DFT results

compound; symmetry; case; functional; remark; result
Ba2Au3Zn4Ge; P-4m2; -; r²SCAN+SOC; -; N(E) within ~0.4 eV of EF 0.429 states/eV per atom
ScPt6In; P4/mmm; Ge substituting for In, 1 in 4; MS-PBEl; -; N(E) within ~0.4 eV of EF 0.558 states/eV per atom
ordered Ta₀.₆Nb₀.₄N; P6̄m2; C substitutional on N (next to 6 Nb), 6.67% C doping; DFT (r2SCAN); -; N(E) within ~0.4 eV of EF 0.204 states/eV per atom
VTi₇Si₈; Pmmm; Al substitutional on Si (next to 4 Si, 7 Ti and 1 V), substituted fraction x = 1/16; r²SCAN+SOC; -; N(E) within ~0.4 eV of EF 0.582 states/eV per atom
Cu₂CaO₃; Pmmn; -; HSE03; -; N(E) within ~0.4 eV of EF 0.212 states/eV per atom
ZrPtS3Te; P3m1; Sb substituting for Pt, 1 in 4; rVV10; -; N(E) within ~0.4 eV of EF 0.333 states/eV per atom
Ag5Pb2O6; P-31m; N substituting for O, 1 in 12; revTPSS; -; N(E) within ~0.4 eV of EF 0.089 states/eV per atom
CrBaS₃; P6₃/mmc; -; DFT (PBEsol); -; "N(E) within ~0.4 eV of EF 0.599 states/eV per atom; spin polarisation near the Fermi level 54.39 %; highest spin moment of any atom 1.639 Bohr magnetons"
Y4Pd3Cu; Pmm2; Sr substituting for Y (next to 7 Pd), 1 in 16; r²SCAN+SOC; -; N(E) within ~0.4 eV of EF 0.642 states/eV per atom
GaCuPt₂; P4/mmm; -; MS-B86bl; -; N(E) within ~0.4 eV of EF 0.234 states/eV per atom
Ca2Pt3ZnSi4; C222; Sb substituting for Si (site 1 of 3), 1 in 12; MS0; -; N(E) within ~0.4 eV of EF 0.377 states/eV per atom
Sc2Pt5Ge; Pbam; Hf substituting for Sc, 1 in 8; DFT (PBEsol); -; N(E) within ~0.4 eV of EF 0.553 states/eV per atom
AuCo₂Sc₅; Fmmm; neutral missing Co atom (site 2 of 2), 32 atoms per supercell; GAM; -; N(E) within ~0.4 eV of EF 1.204 states/eV per atom
GaZnTiZr; I4̄m2; Li substitutional on Ga, 20% Li doping; DFT (PBEsol); -; N(E) within ~0.4 eV of EF 0.801 states/eV per atom
AlGaPt₂Zr₂; P6̄m2; Si substitutional on Ga, substituted fraction x = 1/6; HSE12; doubtful: it relaxed to a cell whose proportions differ from the given one's by over 8%; N(E) within ~0.4 eV of EF 0.363 states/eV per atom
Ni₂HfSi₂; P4/nmm; Zr substitutional on Hf, substituted fraction x = 1/8; DFT (PBEsol); -; N(E) within ~0.4 eV of EF 0.459 states/eV per atom